Calculated properties

When BeCN$_2$ (I$\bar{4}$2d) is calculated with r2SCAN+rVV10, the integrated infrared intensity per unit volume over the 1800–2500 cm⁻¹ region is 66.86 km/mol per Å³.

We ran r2SCAN+rVV10 on Hf(CN2)2 (Pnnm) and found that its integrated infrared intensity per unit volume over the 1800–2500 cm⁻¹ region is 121.82 km/mol per Å³.